Si(100)-(2×1), with one F on each dimer atom, N atom (bonded to 2 C and Hf; N-C 1.45 Å, N-Hf 2.06 Å) of intact adsorbed HfCp(NMe2)3, coverage 0.85 per nm²; HSE06 ΔSCF on r2SCAN+rVV10 geometries (remark: its lab check passed, but had no case like this; partly dissociated, with a bond stretched by over 18%; at best metastable, as a reacted form is lower); core-level N 1s binding energy (from the vacuum level of the adsorbate-free surface, calibrated to one measured line) 403.50 eV
Si–N bond cleavage in the silicon nitride cluster model Si(NH₂)(OH)₂-NHSiH₃ by HF with HCl in aqueous solution, explicit solvation by 3 extra waters, 1 molar etchant in preassociated form, associative channel; PBE0-D3(BJ)/SMD//B3LYP-D4 (remark: this method missed its lab check; no saddle was found, so a constrained structure stands in for it); Gibbs energy of the third transition state relative to the separated reactants (Si-N breaks, 25 °C) -56.3 kJ/mol
α-quartz SiO₂ (P3₂21), oxygen divacancy (VO–VO), N↑ − N↓ equivalent to 1 μB at q = +1 and 0 μB at q = 0, higher-lying local minimum at q = +1; DD-r2SCAN (remark: one charge is never the lowest (negative U)); transition level above valence band (+1/0) 3.33 eV; transition level below conduction band (+1/0) 7.26 eV
*H₂O → *OH + *H on N(CH₃)₂*-precovered Mo(110), 4.5 N(CH₃)₂* nm⁻², lateral cell area: 1.12 nm²; harmonic transition-state theory on optB88-vdW//rev-vdW-DF2 (remark: the same calculation in rev-vdW-DF2 missed its lab check on clean surfaces' barriers; the layer rearranges into a higher form than its reference, and a lower one may exist; any barrier to entering the layer is left out); log10 of the reaction probability per collision from the gas (300 °C, if the layer doesn't block it) -2.3
the reaction AlH2Cl* → AlH2* + Cl* on Al-terminated Ni2Al3(10-11); r2SCAN+rVV10//rev-vdW-DF2 (remark: this method puts whole depositions too far uphill); reaction energy (each species adsorbed separately) -0.18 eV
NbP (I41md), free-standing 0.66 nm thick (112) film, 6 atomic layers, unlike faces with the top one Nb-terminated, with 3.4 N atoms/nm² adsorbed in an ordered layer on the top face, 300 K, current along [11-1]; RPBE on rescaled r2SCAN geometries (remark: not checked against measurements; functionals differ widely on its moments; very sensitive to the Fermi level); ballistic conductance per width 1.86 G₀/nm; ballistic conductance per cross-sectional area 0.218 ×10¹⁵ S/m²; ratio to the bulk's ballistic conductance per area 5.92; ratio to the bulk's conductivity (at the same constant relaxation time) 2.96; ratio to the clean film's ballistic conductance (along the same crystal direction) 0.551
Ga-Zn-O in the amorphous phase (Ga:Zn at. ratio 2:1), O atom (bonded to 2 Ga and 1 Zn at 1.81 to 1.99 Å) (the higher in coupling of 2 such), non-defective cell, melt-quench realization 6; HSE06 on r2SCAN geometries (remark: such values missed their lab check; a learned potential made the glass; the sign means little, as η is near 1); quadrupole coupling C_Q of ¹⁷O 4.48 MHz
Ge_2O≡Ge• dangling bond with added SH, near the Al₂O₃/Ge(001) interface, interface 1 (Al₂O₃ on the upper Ge(001) face), 0.8 Å into the Ge; HISS (remark: one site in one model; the site was built around H, so may be tight; a lower structure may be missing; not checked against measurements); passivation reaction energy (negative if exothermic) exchanging atoms with orthorhombic S8 and H2 molecules (Fermi level at mid-gap of Ge) -1.08 eV; passivation reaction energy (negative if exothermic) from H2S, releasing 1/2 H2 (Fermi level at mid-gap of Ge) -0.58 eV